Co4 Nb5 W1 [P4/mmm, #123], +1.5% uniaxial strain along [001] | optB86b-vdW | calculated band gap 0.00 eV
Al1 Cr3 Mn2 S8 [R$\bar{3}$m, #166] | HSE06 | ΔH$_f$ -1.16 eV atom⁻¹
In2 N1 P1 [P3m1, #156], P3m1 order with 12% unlike pairs | vdW-DF3-opt2 (remark: doubtful: it includes the strain energy of another functional's geometry) | energy measured from that of the P3m1 ordering with an unlike-pair fraction of 25% -8.713 meV per atom
Cs2LiScCl6 [Fm-3m] | optPBE-vdW | ΔH$_f$ -2.34 eV atom⁻¹
titanium carbide (TiC) [P6$_3$/mmc, #194], at 6 GPa | BLYP | mean density of states in a window of roughly ±0.2 eV centred on E$_F$ 0.262 states/eV per atom | average Fermi velocity 4.045 10⁵ m/s
PdS2Cl6 [P-1] | rev-vdW-DF2 | lattice parameter along the a axis 4.318 Å | cell length b 6.689 Å | lattice parameter c 8.151 Å | calculated density 2.830 g/cm³ | mean distance to the closest neighbouring atom 2.137 Å
Ge4 N8 Pb1 Si1 [I$\bar{4}$, #82] | LDA (remark: doubtful: it includes the strain energy of another functional's geometry) | ΔH$_f$ -0.22 eV atom⁻¹
Co3 Pt5 [P4/mmm, #123] | PBEsol | lattice parameter along the a axis 2.690 Å | lattice parameter c 14.89 Å | calculated density 17.76 g/cm³ | mean distance to the closest neighbouring atom 2.596 Å
CsCl-type CoSi [Pm-3m], +1% uniaxial strain along [111] | OFR2 | cell volume per atom 10.5 Å^3/atom
Cs2 Ni1 Pd1 Rb2 Se4 [Pmm2, #25] | AM05+U | directionally averaged hole effective mass (harmonic mean) 1.105 m_e
ζ′-Au$_5$Sn, +4.5% shear strain between [0001] and [1-100] | r²SCAN | mean distance to the closest neighbouring atom 2.899 Å | smallest first-neighbour distance of tin 2.922 Å | largest Sn–ligand distance in the first coordination shell 3.035 Å
C$_{34}$H$_{28}$N$_4$ [C2/m, #12], at 6 GPa | MACE-MPA-0+D3(BJ) (machine-learned potential) (remark: without LO-TO splitting) | ω$_{max}$(Γ) 3236 1/cm
Pt5 Si1 Zn1 [P4/mmm, #123] | HSE06 | cell volume per atom 15.1 Å^3/atom
Ba1 Fe1 H1 O2 [P4/mmm, #123] | WC | mean density of states in a window of roughly ±0.2 eV centred on E$_F$ 0.433 states/eV per atom | spin polarization around the Fermi energy -48.60 % | largest atomic spin magnetic moment 2.387 Bohr magnetons
calcium hexafluorotitanate (CaTiF$_6$) [R$\bar{3}$, #148] | LC-ωPBE | threshold energy for strong absorption (10 per micrometer) 13.25 eV | reflectance (589 nm) 1.858 % | 589 nm refractive index 1.316 | extinction coefficient κ (λ = 589 nm) 0.000 | 193 nm refractive index 1.349 | extinction coefficient κ (λ = 193 nm) 0.000
Al3SbAs2 [P-3m1] | LAK | mean density of states in a window of roughly ±0.2 eV centred on E$_F$ 0.304 states/eV per atom